{"compound": "PtFeMn₆", "space_group": "P4/mmm, #123", "method": "r²SCAN+SOC", "local orbital moment on Fe for spin quantisation along the c axis [μB]": 0.047, "orbital magnetic moment of iron with spins along the a axis [μB]": 0.042, "orbital magnetic moment of platinum with spins along the a axis [μB]": 0.025}
{"compound": "Y2Co3NiAs4", "space_group": "P-4m2", "method": "r²SCAN+SOC", "local orbital moment on Y for spin quantisation along the c axis [μB]": -0.003, "orbital magnetic moment of yttrium with spins along the a axis [μB]": -0.003}
{"compound": "RuFe₃Y₂", "space_group": "P6₃/mmc, #194", "method": "r²SCAN+SOC", "local orbital moment on Fe for spin quantisation along the c axis [μB]": 0.050, "local orbital moment on Ru for spin quantisation along the c axis [μB]": 0.034, "orbital magnetic moment of iron with spins along the a axis [μB]": 0.053}
{"compound": "Ga₅Co₂Hf", "space_group": "I4/mmm, #139", "method": "r²SCAN+SOC", "local orbital moment on Co for spin quantisation along the c axis [μB]": 0.016, "orbital magnetic moment of cobalt with spins along the a axis [μB]": 0.013}
{"compound": "InTiSc", "space_group": "Cmcm, #63", "method": "r²SCAN+SOC", "orbital moment per Ti atom for M ∥ [1 0.08 0] [μB]": -0.024, "local orbital moment on Ti for spin quantisation along the c axis [μB]": -0.021}
{"compound": "AgCo₂Ti₃", "space_group": "P4/mmm, #123", "method": "r²SCAN+SOC", "orbital magnetic moment of silver with spins along the a axis [μB]": -0.003}
{"compound": "InMnCl₆", "space_group": "C2, #5", "method": "r²SCAN+SOC", "orbital moment per Mn atom for M ∥ [0.91 0 1] [μB]": -0.003, "orbital moment μL of Mn for b-axis magnetisation [μB]": -0.004}
{"compound": "PtNiCoHf", "space_group": "Pmmm, #47", "method": "r²SCAN+SOC", "local orbital moment on Ni for spin quantisation along the c axis [μB]": -0.003}